## Ru(0001) with 1.0 F per nm² on its terrace, etch step *RuO3 + *F → RuO3F(g) (the Ru is an adatom, and takes F from the terrace), 1.01 nm² cell
rev-vdW-DF2//r2SCAN+rVV10 results
remark: not checked against measurements; other bonds change too
activation barrier: 0.41 eV

## HfO$_{2}$($\bar{1}$11) (monoclinic, fluorinated, F coverage 18.3 nm⁻²), N atom (bonded to 2 C, and to Hf of the surface) of intact adsorbed pyridine, surface coverage 0.76 nm⁻²
HSE06 ΔSCF on r2SCAN+rVV10 geometries results
remark: not checked against measurements; the surface is metastable, as it has a lower form; a bond of the surface opens
core-level N 1s binding-energy shift (relative to N bonded to 2 C in gaseous pyridine): 1.52 eV

## amorphous Ga2O3, O atom (bonded to 3 Ga at 1.87 to 2.07 Å), defect-free, quenched sample 4
LAK on r2SCAN geometries results
remark: such values missed their lab check; a learned potential made the glass
quadrupole coupling C_Q of ¹⁷O: 5.61 MHz

## ZrO$_{2}$ (zirconia) (P4$_{2}$/nmc), Ru at an interstitial site ($\mathrm{Ru_{i}}$)
r2SCAN with HSE06 band edges results
remark: a lower state may be missing
zero phonon line (electron capture at charge +3): 3.45 eV
relaxation energy (electron capture at charge +3): 0.91 eV
mean phonon energy (electron capture at charge +3): 67 meV
lower bound on the Huang Rhys factor (electron capture at charge +3): 13.7
classical barrier to nonradiative capture (electron capture at charge +3): 1.77 eV
emission width at 300 K (electron capture at charge +3): 0.63 eV

## a-InGaZnO$_{4}$ (cooling rate 3 K/ps), In atom (neighbours O at 2.02, 2.08, 2.29 and 2.53 Å; nearest metal Zn at 3.23 Å; 2.04 Å from the defect) with the most spin in its sphere at an O vacancy (charge +1; the missing O was bonded to 2 In and 1 Zn; nearest metals In at 2.0 Å, In at 2.1 Å, Zn at 2.1 Å, Ga at 2.9 Å and Zn at 3.4 Å)
DFT (r2SCAN) results
remark: a learned potential made the glass; this form is never the stable one in HSE06
net s spin on the atom (in its PAW sphere): 0.107 electrons
net p spin on the atom (in its PAW sphere): 0.060 electrons
net d spin on the atom (in its PAW sphere): 0.002 electrons

## SiMe3(NMe2) adsorbed on amorphous SiO2 with 4.1 OH per nm², molecularly adsorbed at 0.69 per nm²
r2SCAN+rVV10 results
remark: this method missed its lab check; one small patch, and a learned potential made the glass; the surface is metastable, as it has a lower form
adsorption energy (negative if bound): -1.08 eV

## AlN, layered hexagonal, buckling suppressed by constraint, cation-site dopants Zn (12.5%) and Ti (12.5%), fully relaxed, single Al$_{36}$Zn$_{6}$Ti$_{6}$N$_{48}$ SQS
HSE06 on r2SCAN+rVV10 geometries results
remark: not checked against measurements
highest filled level relative to the wurtzite phase's (aligned at the anions): 0.96 eV
lowest empty level relative to the wurtzite phase's (aligned at the anions): 0.24 eV

## amorphous InGaZnO_x (In/Ga/Zn molar ratio 3/1/2), O atom (bonded to 3 In and 1 Ga; 3.36 Å from the defect) at interstitial H (charge -1; as a hydroxyl; nearest metals Zn at 2.5 Å, Ga at 2.6 Å, Zn at 2.6 Å, Zn at 2.6 Å and In at 2.7 Å)
LAK on r2SCAN geometries results
remark: such values missed their lab check; a learned potential made the glass; it may ionize in a larger cell; metals trap two of the electrons, and in HSE06 such forms are almost never as stable as charge +1; includes a lasting rearrangement of the glass
quadrupole coupling C_Q of ¹⁷O: 2.79 MHz